First-principles data

| Formula | Case | Theory | Remark | Shortest Hf–H distance between the molecule and an inhibitor (Hf in the molecule, H in the inhibitor) [Å] | Δz of the precursor's Hf from the undisturbed layer's top heavy atom, positive above it [Å] | q_Bader of the adsorbed molecule [e] |
|---|---|---|---|---|---|---|
| bare Cu(111) slab | dimethylbis(methylcyclopentadienyl)hafnium adsorbed on a full inhibitor layer of butanethiol (bound by BuSH → C4H9S* + ½ H2; 6.1 per nm²), simulation cell cross-section 1.48 nm² | r²SCAN+rVV10 | - | 3.46 | 4.3 | 0.00 |
| bare W(110) slab | HfCl4 adsorbed on a full inhibitor layer of butanethiol (bound by BuSH → C4H9S* + ½ H2; 6.1 per nm²), less one molecule per cell,, simulation cell cross-section 1.48 nm² | r²SCAN+rVV10 | the reference layer relaxed to a lower form | 3.09 | 1.8 | -0.08 |